Simulation summary

crystal; space group; system; method; remark; result
AsGaInP; Pmm2; -; hybrid DFT (HSE06); -; calculated band gap E_g 1.1 eV
Bi2Hf3VZr3; P31m; -; DFT (r2SCAN); doubtful: the average over energy may be far from the value at the Fermi level itself, and can even change the other way; density of states within about 0.4 eV of the Fermi energy 0.755 states/eV per atom
CrN7Ti4Zr2; I4/mmm; Mn_Ti defect (site 1 of 2), 25% Mn doping; optB88-vdW; not the ground state; "density of states within about 0.4 eV of the Fermi energy 0.444 states/eV per atom; spin polarization near the Fermi level 3.23 %; cell spin magnetic moment 6.094 Bohr magnetons; maximum atom-resolved spin moment 3.398 Bohr magnetons"
Cu2Sb3; R-3c; (10-11) surface, 11.2 Å film; OFR2; -; density of states within about 0.2 eV of the Fermi energy 0.415 states/eV per atom
IrMgSc2 (110); Fm-3m; film 11.7 angstroms in thickness; hybrid DFT (HSE06); doubtful: it includes the strain energy of another functional's geometry; surface energy 1.4 J m-2
magnesium metasilicate ilmenite; -; Fe_Mg defect, 1 out of 8; TASK; -; "cell spin magnetic moment 3.999 Bohr magnetons; maximum atom-resolved spin moment 3.689 Bohr magnetons"
BaAu2InBi; I-4m2; (100) surface, 4.7 Å film; hybrid DFT (HSE06); doubtful: it includes the strain energy of another functional's geometry; surface energy 0.5 J m-2
Cu2IrNi2Ru; C2/m; -; MACE-MPA-0 (machine-learned potential); -; "G_VRH 87.93 GPa; VRH Young's modulus 231.5 GPa; highest Gamma-point phonon wavenumber of the calculated cell 226.8 cm⁻¹; ΔE_mix vs. P-3m1 IrNi3Cu2 and P-3m1 IrRu3Cu2 31.57 meV atom⁻¹; Poisson's ratio from the Hill-averaged bulk and shear moduli 0.316; longitudinal wave velocity of the polycrystalline aggregate 5.244 km/s"
HfZr3Pd2; P4mm; -; DFT (r2SCAN); -; formation enthalpy -0.5 eV atom⁻¹
Ge4Mo3Si4Ta; Pm; -; r²SCAN+D3(BJ)-ATM; -; formation enthalpy -0.3 eV atom⁻¹
silver aluminium sulfide (010); Pna21; film 7.9 angstroms in thickness; DFT (r2SCAN); -; VBM depth below vacuum 6.3 eV
AlMnPt2; -; slab cut parallel to the (110) plane, with a thickness of about 12 Å; BEEF-vdW; not the ground state; "density of states within about 0.2 eV of the Fermi energy 0.433 states/eV per atom; spin polarization near the Fermi level -19.57 %; maximum atom-resolved spin moment 4.114 Bohr magnetons"
B4FeHf; Cmmm; -; DFT (PBEsol); -; "density of states within about 0.4 eV of the Fermi energy 0.340 states/eV per atom; G_VRH 211.9 GPa; VRH Young's modulus 507.5 GPa; Poisson's ratio from the Hill-averaged bulk and shear moduli 0.198; longitudinal wave velocity of the polycrystalline aggregate 7.864 km/s; polycrystalline shear wave velocity 4.827 km/s"
Bi2Ca2O7; Imma; -; hybrid DFT (HSE06); -; "calculated largest E_g near the Fermi energy 1.898 eV; calculated HOMO-LUMO gap 1.898 eV"
YbCuSb2; -; (100) film, about 13 Å thick, with Lu for the outermost Yb; DFT (PBEsol); doubtful; density of states within about 0.2 eV of the Fermi energy 0.790 states/eV per atom
Au5CuMg4; P4/mmm; -; DFT (PBEsol); -; density of states within about 0.4 eV of the Fermi energy 0.273 states/eV per atom